compound  space group  case  method  remark  result
Pt8In2Te  P4/mmm  biaxially strained by -3% in the (001) plane  PBE  -  D(E) averaged from about 0.4 eV below to about 0.4 eV above E_F 0.456 states/eV per atom
Sb5AlAs6  P-4m2  external pressure of 6 GPa  PBEsol  -  D(E) averaged from about 0.4 eV below to about 0.4 eV above E_F 0.378 states/eV per atom
Sn2Mo2S3Te5  Pm  -  r2SCAN  doubtful  D(E) averaged from about 0.4 eV below to about 0.4 eV above E_F 0.317 states/eV per atom
CoNiCuAl3  Cmcm  -  PBEsol  -  D(E) averaged from about 0.4 eV below to about 0.4 eV above E_F 0.488 states/eV per atom
GeCo  Pm-3m  no spin  r2SCAN  doubtful  D(E) averaged from about 0.4 eV below to about 0.4 eV above E_F 1.011 states/eV per atom
Co9S8  Fm-3m  +1.5% biaxial strain in the (001) plane  PBE  -  D(E) averaged from about 0.4 eV below to about 0.4 eV above E_F 0.484 states/eV per atom; strain energy per atom 4.294 meV per atom; mean in-plane stress (negative in compression) 3.354 GPa
HfWV2O8  Cmmm  AFM, alternating (010) planes  LDA  -  D(E) averaged from about 0.4 eV below to about 0.4 eV above E_F 0.584 states/eV per atom; maximum local spin moment 1.498 μB
SnSi11  C222  external pressure of 3 GPa  SCAN  -  D(E) averaged from about 0.4 eV below to about 0.4 eV above E_F 0.338 states/eV per atom
TiTa2Co9  P4/mmm  external pressure of 2.5 GPa  WC  -  D(E) averaged from about 0.4 eV below to about 0.4 eV above E_F 1.096 states/eV per atom
NbTi3O8  P2/m  biaxially strained by -1% in the (010) plane  PBEsol  doubtful  D(E) averaged from about 0.4 eV below to about 0.4 eV above E_F 0.337 states/eV per atom
Ni2Ge (dinickel germanide)  Pnma  biaxially strained by -1% in the (100) plane  PBEsol+SOC  -  D(E) averaged from about 0.4 eV below to about 0.4 eV above E_F 0.472 states/eV per atom
WSnSe4  Pmn21  external pressure of 2 GPa  r2SCAN  -  D(E) averaged from about 0.4 eV below to about 0.4 eV above E_F 0.382 states/eV per atom
Ge5Si3C4  Pm  -  revTPSS  -  D(E) averaged from about 0.4 eV below to about 0.4 eV above E_F 0.075 states/eV per atom
TaNbC2  C2/m  ordered, space group C2/m  PBE  -  D(E) averaged from about 0.4 eV below to about 0.4 eV above E_F 0.342 states/eV per atom; energy difference ΔE with respect to the Cm ordered configuration 0.600 meV per atom
TiTa2Al9  Fmmm  +1.5% equibiaxial strain in (001), other strain components zero  vdW-DF-C09  -  D(E) averaged from about 0.4 eV below to about 0.4 eV above E_F 0.270 states/eV per atom
WS3 (tungsten trisulfide)  P-421m  -  PBE  -  D(E) averaged from about 0.4 eV below to about 0.4 eV above E_F 0.589 states/eV per atom
Nb3TiS8  C2/m  -  PBE  -  D(E) averaged from about 0.4 eV below to about 0.4 eV above E_F 0.534 states/eV per atom
Ta3CB2  Amm2  -  r²SCAN+rVV10  -  D(E) averaged from about 0.4 eV below to about 0.4 eV above E_F 0.361 states/eV per atom
PtSSe  P1  -  PBE+D3(BJ)  -  D(E) averaged from about 0.4 eV below to about 0.4 eV above E_F 0.189 states/eV per atom; energy difference ΔE with respect to the P3m1 ordered configuration 0.179 meV per atom
Hf4ZrNbN6  P3m1  biaxially strained by -3% in the (0001) plane  r2SCAN  -  D(E) averaged from about 0.4 eV below to about 0.4 eV above E_F 0.291 states/eV per atom; strain energy per atom 33.81 meV per atom; mean in-plane stress (negative in compression) -16.33 GPa
Pt4S3Se2Te3  P3m1  -  PBE+D3(BJ)  -  D(E) averaged from about 0.4 eV below to about 0.4 eV above E_F 0.560 states/eV per atom
Ti3MoAl8  Amm2  +1.5% [100] uniaxial strain, lateral dimensions fixed  r2SCAN  -  D(E) averaged from about 0.4 eV below to about 0.4 eV above E_F 0.503 states/eV per atom; strain energy per atom 2.132 meV per atom; σ_uniaxial (tensile > 0) 3.135 GPa
Ni2Zn3Si  Fd-3m  external pressure of 6 GPa  PBE  doubtful  D(E) averaged from about 0.4 eV below to about 0.4 eV above E_F 0.303 states/eV per atom
ZnCdGeO3  P4mm  -  rev-vdW-DF2  -  D(E) averaged from about 0.4 eV below to about 0.4 eV above E_F 0.189 states/eV per atom
V2STe2  P3m1  biaxially strained by -3.6% in the (0001) plane  PBE  doubtful  D(E) averaged from about 0.4 eV below to about 0.4 eV above E_F 0.621 states/eV per atom; maximum local spin moment 0.885 μB; strain energy per atom 41.76 meV per atom
Co3Pt2Cu3Al8  Pmm2  -  LDA  -  D(E) averaged from about 0.4 eV below to about 0.4 eV above E_F 0.420 states/eV per atom
Ti4S2Se3Te3  P3m1  -  r²SCAN+rVV10  -  D(E) averaged from about 0.4 eV below to about 0.4 eV above E_F 0.503 states/eV per atom
ReMoWS9  P3m1  -  PBE  doubtful  D(E) averaged from about 0.4 eV below to about 0.4 eV above E_F 0.542 states/eV per atom
ZrW2N3  C2/m  -  r2SCAN  -  D(E) averaged from about 0.4 eV below to about 0.4 eV above E_F 0.484 states/eV per atom
Mo2Cr2CN3  P-6m2  P-6m2 chemical order, 20% hetero-pairs  PBEsol  -  D(E) averaged from about 0.4 eV below to about 0.4 eV above E_F 0.519 states/eV per atom; energy difference ΔE with respect to the P3m1 ordered configuration -0.470 meV per atom
Ta5Ge3  I4/mcm  -  PBE  -  D(E) averaged from about 0.4 eV below to about 0.4 eV above E_F 0.386 states/eV per atom
LaLuB6C6  R3m  -  PBEsol  -  D(E) averaged from about 0.4 eV below to about 0.4 eV above E_F 0.220 states/eV per atom